First-principles data

| Crystal | Space group | System | Functional | Remark | Result |
|---|---|---|---|---|---|
| the aqueous cleavage of the Ge-O bond of Ge(OH)2F-OGe(OH)3 (a cluster model of GeO2) by acid hydrolysis with H3O⁺ | - | 3 further explicit waters, etchant at 1 mol/L, associative path | ωB97M-V/SMD//B3LYP-D4 | this method missed its lab check; probably too high, as the hydronium must stay beside the bond | effective activation Gibbs energy at 25 °C (maximum rise above the lowest preceding minimum, reactants included) 49.0 kJ/mol; log₁₀(k<sub>TST</sub>/s⁻¹) per bond (25 °C, [etchant] = 1 M) 4.2; base-10 logarithm of the second-order rate constant per bond in L/(mol·s) from the Eyring equation at 25 °C and infinite dilution 4.2 |
| quartz (silicon dioxide) | P3<sub>2</sub>21, No. 154 | point defect Ag<sub>Si</sub>, in its lowest form at each charge | r²SCAN | depends on the cell's size; not checked against measurements | lowest principal value of the force dipole tensor at defect charge q = -1, Fermi level at the top of the valence band (positive when it dilates the crystal) 2.8 eV; middle eigenvalue of the elastic dipole tensor, charge state -1, E<sub>F</sub> at the valence band maximum (positive for lattice expansion) 3.1 eV; highest elastic dipole principal value for the defect with charge -1, Fermi level at the top of the valence band (expansion positive) 14.5 eV |
| dissociation of adsorbed SiHOC(CH<sub>3</sub>)(CHC(CH<sub>3</sub>)(O)) into acac* and SiH* on Rh(211) | - | acac: acetylacetonate | harmonic transition-state theory on optB88-vdW//rev-vdW-DF2 | the same calculation in rev-vdW-DF2 missed its lab check on barriers; a bond is so stretched that an adsorbate may be little more than its pieces | log10(k<sub>f</sub>/s⁻¹) at 200 °C 9.8; log10(k<sub>f</sub>/s⁻¹) at 300 °C 10.4; log10(k<sub>f</sub>/s⁻¹) at 400 °C 10.7 |
| H<sub>3</sub>O⁺-promoted hydrolysis of the Si–N bond of the Si3N4 model cluster Si(NH<sub>2</sub>)<sub>2</sub>F-NHSiH<sub>3</sub> in water | - | 2 further explicit waters, etchant at 1 mol/L, associative path | ωB97M-V/C-PCM//B3LYP-D4 | this method missed its lab check | Gibbs free energy of association of the separated reactants into the reactant complex at 25 °C -23.4 kJ/mol; free energy of the Si–O bond-forming transition state TS1 relative to the isolated reactants at 25 °C -15.8 kJ/mol; relative free energy ΔG of the adduct IM1 at 25 °C (separated reactants taken as zero) -27.8 kJ/mol; TS2 free energy vs. free reactants (3 H transfers, 25 °C) -15.4 kJ/mol; free energy of intermediate 2 (an adduct) with respect to the isolated reactants at 25 °C -87.8 kJ/mol; ΔG‡ for Si-O bond formation via TS3 measured from the separated reactants at 25 °C -66.8 kJ/mol |
| reaction TaH3Cp2* → TaH3(Cp)* + (Cp)* on Si-terminated TaSi2(10-12) | - | - | harmonic transition-state theory on RPBE//rev-vdW-DF2 | it probably has a faster way to split; DFT didn't follow the whole path | log10(k<sub>f</sub>/s⁻¹) at 200 °C 3.2; log10(k<sub>f</sub>/s⁻¹) at 300 °C 4.9; log10(k<sub>f</sub>/s⁻¹) at 400 °C 6.1; log10 of the reaction probability per incident gas molecule at 300 °C -12.9 |
| Al<sub>2</sub>O<sub>3</sub> film on the Al<sub>0.25</sub>Ga<sub>0.75</sub>N(0001) substrate | - | Al atom (bonded to 3 O at 1.77 to 1.81 Å and 1 N at 1.89 Å; 1.0 Å into the amorphous Al2O3 from the interface at the N face (000-1) of Al0.25Ga0.75N) in a stack | HSE06 ΔSCF | atoms' shifts narrowly missed their lab check; one small model of the interface; the glass has partly ordered; the frozen core made Al's shifts 12% off in test molecules; includes this model's interface dipole | aluminum 2p binding energy minus its average over the interior of the Al<sub>0.25</sub>Ga<sub>0.75</sub>N 1.01 eV |
| gas-phase reaction Bi(NEt2)3 + NH3 → Bi(NH2)(NEt2)2 + HNEt2 | - | - | ωB97M(2)//PBE0-D3(BJ) | not checked against measurements | enthalpy change of the reaction at 298 K 6.7 kJ/mol |
| one Ti atom on free-standing monolayer h-BN with a four-atom hole (one N and its three neighbours) whose 6 rim atoms are replaced by O | - | - | rev-vdW-DF2 on r²SCAN+rVV10 geometries | the same calculation in r2SCAN+rVV10 missed its lab check | depth of the deepest binding site below the free-atom energy (positive if bound) 1.29 eV; ΔE<sub>TS</sub> for atom permeation, referenced to the gas-phase atom -1.20 eV; energy change from an adatom on the pristine sheet to the most stable site -0.38 eV; energy relative to an adatom on the pristine sheet at the transition state for passing through -0.28 eV |